Calculated properties

Crystal  Space group  Case  Method  Remark  Result
Al(CH3CH(CH2)CH3)2(acac) adsorbed on Al/Cu-terminated θ-CuAl2(101)  -  acac: acetylacetonate  RPBE//rev-vdW-DF2  the same calculation in rev-vdW-DF2 missed its lab check  surface binding energy of the adsorbate, E$_{b}$ (negative if bound) 0.92 eV; E$_{form}$ using solid Al and CH$_{4}$, H$_{2}$O and H$_{2}$ gases as references 11.84 eV
rhombohedral perovskite lanthanum aluminium oxide  -  fluorine–nitrogen defect pair (F$_\text{O}$–N$_\text{O}$), in its lowest form at each charge  HSE06  rough, as the host's stress is far from linear; the supercell may bias an open shell's anisotropy; it may have changed its form; not checked against measurements  change in defect formation energy at -2% biaxial strain in the (001) plane for charge state +1, with the Fermi level at the VBM 161 meV
the gas-phase dissociation SbCl2(OSiMe3)⁻ → SbCl(OSiMe3) + Cl⁻  -  -  ωB97M-V//ωB97X-D3(BJ)  not checked against measurements  reaction energy for dissociation at 0 K 1.53 eV
β-Si$_{3}$N$_{4}$(0001) (NH$_{2}$: 6.0 nm⁻², NH: 6.0 nm⁻²)  -  band of the bend of NH bonded to two Si (mixed with the antisymmetric Si-N stretch of NH bonded to two Si; the higher in wavenumber of 2 such; 2 modes per cell) at the reacting site after the step N-H* + HfCl4 → N-HfCl3* + HCl, 1.5 nm² cell  PBEsol  such values missed their lab check in r2SCAN+rVV10; the product may have lower forms  intensity-weighted band centre (harmonic) 1113 1/cm
perovskite SrZrO3 with 6 Hf for Zr in 8 formula units  -  one quasi-random cell, stress-free, space group P21/m, pseudocubic axes a ≤ b ≤ c  PBEsol  the same calculation in r2SCAN+rVV10 missed its lab check  polar soft-mode frequency ω$_{SM}$ along a 130 1/cm; polar soft-mode frequency ω$_{SM}$ along b 134 1/cm; soft-mode wavenumber along c 134 1/cm; relative contribution of the soft mode to the lattice dielectric constant along a 0.17; relative contribution of the soft mode to the lattice dielectric constant along b 0.11; relative contribution of the soft mode to the lattice dielectric constant along c 0.11
alpha-quartz silicon(IV) oxide  P3$_{2}$21  arsenic–sulfur defect pair (As$_\text{Si}$–S$_\text{O}$), in its lowest form at each charge  HSE06  the supercell may bias an open shell's anisotropy; not checked against measurements  Fermi level above E$_{V}$ at which the stable charge state changes between +1 and 0, for a hydrostatic volume change of -1.5% 4.243 eV; Fermi level above E$_{V}$ at which the stable charge state changes between +1 and 0, for a hydrostatic volume change of +1.5% 4.132 eV; thermodynamic transition level ε(+1/0) relative to the valence band maximum under -2% biaxial strain in the (001) plane 4.286 eV; thermodynamic transition level ε(+1/0) relative to the valence band maximum under +2% biaxial strain in the (001) plane 4.067 eV; thermodynamic transition level (+1/0) relative to the valence band maximum, uniaxial stress along [100] giving -1% strain, energetically preferred orientation 4.232 eV; thermodynamic transition level (+1/0) relative to the valence band maximum, uniaxial stress along [100] giving +1% strain, energetically preferred orientation 4.166 eV
HfO$_{2}$/SiO$_{2}$ on Si$_{0.75}$Ge$_{0.25}$(001) pseudomorphically strained to Si  -  Si atom (bonded to 3 Si at 2.30 to 2.33 Å; 2.6 Å from the defect's centre; 4.6 Å into the Si0.75Ge0.25 from the Si0.75Ge0.25/SiO2 interface at the channel's upper face) at C on Si's site with added H (charge -1; 3.0 Å into the Si0.75Ge0.25 from the Si0.75Ge0.25/SiO2 interface at the channel's upper face) in a stack  PBEsol ΔSCF on HSE06 geometries  atoms' shifts narrowly missed their lab check; one small model of the interface; the alloy is an ordered stand-in; the frozen core made Si's shifts 12% too large in test molecules  Si 2p core-level shift (CLS) from the mean binding energy inside the Si$_{0.75}$Ge$_{0.25}$ in the absence of the defect -1.16 eV; initial-state component of the Si 2p binding-energy shift, referenced to the average peak position inside the pristine Si$_{0.75}$Ge$_{0.25}$ -1.25 eV; Si 2p core-level shift due to final-state screening, measured from the interior average of the Si$_{0.75}$Ge$_{0.25}$ with the defect absent 0.09 eV
a single Y adatom on bare GaN(10-10)  -  -  transition-state theory on rev-vdW-DF2 with r2SCAN+rVV10's prefactor  the same calculation in r2SCAN+rVV10 missed its lab check on barriers; the adatom is metastable, as it's lower once it enters or rearranges the surface  site-to-site jump frequency per path along the second-easiest direction at 25 °C 3.5e-38 s⁻¹; site-to-site jump frequency per path along the second-easiest direction at 100 °C 4.6e-28 s⁻¹; site-to-site jump frequency per path along the second-easiest direction at 250 °C 1.5e-16 s⁻¹; site-to-site jump frequency per path along the second-easiest direction at 400 °C 3.8e-10 s⁻¹
a-InZnO (In:Zn = 1:1)  -  In atom (bonded to 5 O; 3.43 Å from the defect) at interstitial H (charge +1; as a hydroxyl; nearest metals Zn at 2.5 Å, Zn at 2.5 Å, In at 2.7 Å, In at 3.0 Å and In at 3.0 Å)  LAK on r2SCAN geometries  such values missed their lab check, which had only other elements; a learned potential made the glass  ¹¹⁵In NMR quadrupolar coupling parameter C_Q -126 MHz
anatase TiO$_{2}$ (101) (bulk I41/amd, free-standing slab, 6 cation layers)  -  2×1 cell, bare, doped with 1 Al for Ti and 1 interstitial H per 39 Å² cell, dopants in the middle layers  PBEsol on r2SCAN+rVV10 geometries  not checked against measurements  solution energy (taking up corundum and H2O and giving off rutile TiO2) 0.154 eV per Al; absolute change on doping in the vacuum-level difference between the two faces 0.02 eV
the reaction H2* + Cl* → HCl* + H* on Mo(321) precovered with 7.2 Cl per nm²  -  1.11 nm² cell  r2SCAN+rVV10//rev-vdW-DF2  the same calculation in rev-vdW-DF2 missed its lab check on clean surfaces' barriers; the barrier may be too high, as the path starts above the reactants' lowest state  E$_{TS}$ − E$_{IS}$, with the reactants adsorbed separately as the initial state 1.72 eV; reverse E$_{a}$ relative to isolated adsorbed products 0.55 eV
gallium monoarsenide  -  tellurium–vacancy defect pair (Te$_\text{As}$–V$_\text{As}$), net spin 1 μB at charge +1 and 0 μB at charge 0  DD-r2SCAN + one-dimensional multiphonon theory with HSE06 coupling  one charge is never the lowest (negative U); one vibration describes it poorly; from an extrapolated curve; such values missed their lab check badly, and real capture can be far faster  direct MPE hole capture cross section at room temperature (initial charge 0) 2.4e-14 cm²